1. monoclinic HfO2 [P21/c], interstitial Mg, charge +2, no free-carrier scattering, averaged over directions: PBEsol (partly with r2SCAN force constants) + T-matrix and Boltzmann transport (remark: the same calculation in r2SCAN missed its lab check on dopants that give free carriers; the defect's scattering is probably a little low; the host's anharmonic force constants fit less well than usual) threshold defect concentration (10% decrease in lattice thermal conductivity κ_lat, 300 K) 4.3e+19 per cm³, threshold defect concentration (50% decrease in lattice thermal conductivity κ_lat, 300 K) 7.2e+20 per cm³
2. α-quartz silicon dioxide [P3₂21, no. 154], B_Si–Cuᵢ center, N↑ − N↓ equivalent to 1 μB at q = -1 and 0 μB at q = -2, higher-lying local minimum at q = -1: HISS (remark: it has rearranged away from the named sites; one charge is never the lowest (negative U)) mass-weighted displacement ΔQ between charge states -1 and -2 5.06 amu^½ Å, ΔR_max between charge states -1 and -2 0.41 Å
3. interstitial O near the interface of SiO2 on Si3N4, 0.5 Å into the amorphous SiO2 from interface 2, bonded to 2 Si at charge +2, bonded to 2 Si at charge -2: r2SCAN (remark: one site in one model; shallow levels aren't counted; includes a wider rearrangement of the stack; its depth differs with its charge) thermodynamically stable charge state with EF at the valence band maximum of amorphous Si₃N₄ 1 e, defect charge state with the Fermi level at the conduction band edge of amorphous Si₃N₄ -2 e
4. non-crystalline In–Ga–Zn oxide with [In]:[Ga]:[Zn] = 2:1:3, H atom (neighbours In at 1.84 Å (which has 4 O), Ga at 1.89 Å (5 O); nearest O at 2.50 and 2.64 Å) at interstitial H (charge -1; as H on metal; nearest metals In at 1.8 Å, Ga at 1.9 Å, Zn at 2.5 Å, Zn at 3.2 Å and In at 3.3 Å): LAK on r2SCAN geometries (remark: such values missed their lab check, which had only other elements; a learned potential made the glass; usually not the lowest form at this charge; includes a lasting rearrangement of the glass) C_Q(²H) 0.057 MHz, EFG asymmetry parameter η 0.22
5. Aurivillius-phase SBT [Cmc2₁, no. 36], Ru_Bi, using elemental reference phases for the atomic chemical potentials: rev-vdW-DF2 with HSE06 band edges (remark: not checked against measurements) formation energy ΔEf with the Fermi level at the center of the bandgap 2.78 eV, preferred defect charge q with the electron chemical potential at mid-gap 2 e
6. gaseous SnF4(PH3), name: tetrafluoro(phosphine)tin: binary-encounter-Bethe (BEB) theory on G0W0 levels//ωB97X-D3(BJ) (remark: this method missed its lab check) maximum total electron-impact ionization cross section 11.9 Å²
7. ordered Hf₀.₅Zr₀.₅O₂ [Pc, no. 7], C_O–Si_Hf center, polar orthorhombic phase, Hf and Zr in alternate (001) planes, charge +1, spin 1/2, on the O site with 2 Hf and 1 Zr at a mean 2.11 Å, about C1 symmetry, nucleus: O with 1 C at 1.44 Å, 1 Hf at 2.13 Å and 2 Zr at 2.26 to 2.87 Å, 1.44 Å from the atom with the most spin: r2SCAN on HSE06 geometries (remark: in a test radical the isotropic part was over 25% off the all-electron value) ¹⁷O isotropic hyperfine coupling constant -18.1 MHz, ¹⁷O anisotropic HFCC A_aniso (A∥ = A_iso + 2A_aniso) -12.4 MHz
8. aluminum nitride [P6₃mc, no. 186], As_N at an (a+c)-type threading mixed dislocation, 1/3⟨11-23⟩ dislocation on (11̄00), line parallel to [0001], energetically preferred core among those found, defect–defect distance along the line 10.0 Å: r2SCAN d_min(As–X) in bulk, X = any neighboring atom, charge state 0 2.23 Å, q_Löwdin(As), bulk, defect charge 0 -0.50 e, V_rel in bulk (charge state 0) 17.6 Å^3
9. a-TeO₂, reaction Te-O + NH3 → Te-NH2 + H-O of one molecule with one Te-O bond, single typical site: bond length 1.99 Å, Te under attack with 4 O neighbors, departing O with 2 Te neighbors and a bond angle of 123°: PBE0-D3(BJ) on r2SCAN+rVV10 geometries (remark: barely checked against measurements; a learned potential made the glass; probably about 0.2 eV too low, to judge by coupled cluster on molecules; the attacked bond doesn't fully break) E(TS) − E(free molecule) − E(empty glass) 1.58 eV
10. silicon [Fd3̄m, no. 227], F interstitial at the perfect 60° dislocation, Burgers vector 1/2⟨110⟩, line along ⟨110⟩, glide plane (111), core structure: glide set, with a 5/7 ring and its core atoms paired along the line, one defect per 15.4 Å of line: r2SCAN d_min(F–X) in bulk, X = any neighboring atom, charge state +1 1.75 Å, q_Löwdin(F), bulk, defect charge +1 -0.41 e
11. an O vacancy with added 2 H near the interface of Al2O3 on Ga-terminated GaAs(001), 0.1 Å into the amorphous Al2O3 from interface 1, the upper cation-terminated (001) face of GaAs against Al2O3: HSE06 (remark: one site in one model; the passivant doesn't stay bonded at the defect) net spin moment, q = +3 1 μ_B, largest Hirshfeld atomic magnetic moment, on Ga, in charge state +3 0.27 μ_B
12. clean GaAs(110) slab, surface As atom (bonded to 3 Ga, and to B of the adsorbate; 0.2 Å below the adsorbate-free surface's top heavy atom) beside intact adsorbed BF3, surface concentration Γ = 0.74 nm⁻²: r2SCAN+rVV10 minimum bond distance r_min(As–Ga) 2.43 Å, maximum As–Ga bond length 2.47 Å, bond length between surface As and adsorbate B 2.32 Å
13. tantalum metal [Im3̄m, no. 229], Be diffusion via vacancies, occupying the Ta lattice site, associated with a missing Ta atom: r2SCAN (remark: not checked against measurements) 3D migration barrier 0.96 eV, energy of the highest solute–vacancy exchange transition state above the lowest-energy solute–vacancy pair 0.96 eV, vacancy–solute binding energy, positive for attraction 0.51 eV
14. N2 adsorbed on Ru(0001) precovered with 1.3 hfac per nm², 1.59 nm² cell, hfac: hexafluoroacetylacetonate: rev-vdW-DF2 (remark: this method missed its lab check on clean surfaces; the clean surface's cell may differ in width) weakening of adsorption relative to the clean surface (positive if weaker) -0.05 eV
15. the gas-phase oxidative addition Mo(EtCp)2 + HCl → MoH(EtCp)2Cl: ωB97M-V//ωB97X-D3(BJ) (remark: this method missed its lab check on transition metals' reaction enthalpies) reaction enthalpy ΔHr (298 K) -160.3 kJ/mol, ΔrG(100 °C, 1 bar) -97.1 kJ/mol, ΔrG(200 °C, 1 bar) -80.0 kJ/mol, ΔrG(300 °C, 1 bar) -63.0 kJ/mol, ΔrG(400 °C, 1 bar) -46.0 kJ/mol
16. interstitial O near the interface of HfO2 on GaN(0001), 5.4 Å into the GaN from interface 2, the N face, (000-1), of GaN against HfO2, bonded to 4 Ga at charge +2, bonded to 2 Ga + 1 N at charge 0, Fermi level at the VBM of GaN, against O2 molecules: HISS (remark: one site in one model; not checked against measurements) formation energy of the defect with charge q = 0 1.63 eV
17. gas-phase proton-transfer reaction HfH₂(CH₃O)₂ + H₂ → HfH₃(CH₃O) + CH₃OH: ωB97X-D3(BJ) interatomic distance R(Hf-H) of the newly created bond in the first product 1.87 Å, Mayer's bond order for the new hafnium-hydrogen bond in the first-listed product 0.96, Hirshfeld partial charge on the Hf atom of the first product 0.73 e, length of the newly formed H–O bond in the second product 0.96 Å, BO_Mayer(H–O) of the new bond in product 2 0.98
18. pristine amorphous Al₂O₃, etch step CHF3(g) → CF2 (near the surface, with no covalent bond to it) + F (on 1 Al) + H (on 1 O) (CHF3 breaking its C-F bond), lateral cell size: 1.11 nm²: r2SCAN+rVV10 (remark: one patch of a glass that a learned potential made) zero-point contribution to the adsorption energy of the reactant 0.03 eV, zero-point energy correction to the reaction energy relative to the separated reactants -0.07 eV
19. bare β-Ga₂O₃ (010) surface, surface Ga atom (bonded to 3 O, and to N of the adsorbate; level with the adsorbate-free surface's top heavy atom; Ga-O 1.78 to 1.88 Å, Ga-adsorbate N 2.05 Å) beside reacted SiMe2(NMe2)2 (split into C4H12NSi (on Ga and O) and C2H6N (on Ga)), surface concentration Γ = 0.73 nm⁻²: r2SCAN ΔSCF on r2SCAN+rVV10 geometries (remark: its lab check passed, but had no case like this; the surface is metastable, as it has a lower form; its calibration, in a metal, may not carry over; other products may be lower) Ga 2p3/2 core ionization energy (relative to the vacuum level of the surface with no adsorbate, calibrated using one experimental peak) 1122.92 eV
20. clean GaP(001)-2×4 with mixed dimers, reaction AsH2C(CH3)3(g) → AsHC(CH3)3* + H* (dissociative adsorption; AsHC(CH3)3 goes to the Ga atom and H to the P atom) at the two atoms of one dimer (bare Ga and bare P), 2.36 nm² cell: r2SCAN+rVV10 TS bond length of the new As-Ga bond 2.48 Å, TS bond length of the new H-P bond 1.84 Å, TS bond length of the scissile As-H bond 1.74 Å, lower bound on the imaginary barrier frequency ω‡ 838 cm-1
21. interstitial O near the interface of Hf0.5Zr0.5O2/SiO2 on Si(001), 0.7 Å into the amorphous SiO2 from interface 2, the first interface of SiO2 with Hf0.5Zr0.5O2, bonded to 1 Hf + 2 Zr at charge 0, bonded to 1 Hf + 2 Si at charge -2: HISS (remark: one site in one model; the defect moves or rebonds away from this site; its depth differs with its charge; the same calculation in HSE06 missed its lab check) Hubbard U of the defect level, U_eff, with q = -1 as the middle charge state -3.16 eV
22. uncovered (110) surface of TiO₂ with the rutile structure, ordered monolayer of the thiol C6H6S (R-SH → RS* + H*, R = phenyl, H* on a surface anion), molecular coverage 3.49 nm⁻², 2 per periodic cell: rev-vdW-DF2 (remark: not checked against measurements; sensitive to the slab's thickness; protons moved, so the layer isn't quite the equation's product) per-molecule reaction energy ΔEr (from the uncoated surface and gaseous reactant, ΔEr < 0 favorable) -1.05 eV, ΔE_rxn per unit area (vs uncoated surface + gas, negative if exothermic) -3.6 eV/nm²
23. amorphous In-Zn oxide (In:Zn = 2:1), Zn atom (bonded to 4 O; 2.95 Å from the defect) at interstitial H (charge +1; as a hydroxyl; nearest metals Zn at 2.4 Å, Zn at 2.5 Å, Zn at 2.5 Å, In at 2.8 Å and Zn at 2.9 Å): r2SCAN (remark: not checked against measurements; a learned potential made the glass; without the cell's charged background, about 0.2 eV higher per unit of positive charge; with the core hole its sign may differ) Zn 1s XPS binding energy shift (initial-state approximation) referenced to the mean of all Zn sites in the defect-free film -0.14 eV, Zn 1s binding energy shift without final-state effects, relative to the same atom in the absence of the defect 0.08 eV
24. α-PbO2-type TiO2 with 4 Zn for Ti and 8 Ta for Ti in 12 formula units, lowest arrangement found, stress-free, space group P-1: HSE06 on r2SCAN+rVV10 geometries (remark: not checked against measurements; the α-PbO2-type cell's phonons weren't tested) calculated band-gap energy 4.66 eV